Computed values

crystal; system; functional; remark; La segregation energy with respect to the middle of the slab (negative values favour segregation) [eV per La]
free-standing HfO2 slab (parent phase: monoclinic P21/c, orientation: (-111), cation layers: 6); bare, doped with 1 La for Hf and 1 F for O per 44 Å² cell, dopants in the second cation layer; r2SCAN+rVV10; this method missed its lab check; -0.105
freestanding Hf0.5Zr0.5O2 membrane with (001) faces and 6 cation layers, derived from the polar oIII polymorph (Pca2_1); polar axis c, Hf and Zr in alternate planes, 1×2 cell, with 2 × (OH⁻ added on the positive face and H⁺ added on the negative face), doped with 2 La for Hf and 1 O vacancy per 53 Å² cell, dopants in the outermost cation layer at the polarization's negative face; one-shot HSE06 on r2SCAN+rVV10 orbitals and geometries; "the same calculation in r2SCAN+rVV10 missed its lab check; the doped film is only metastable with the dopants in the middle"; -1.042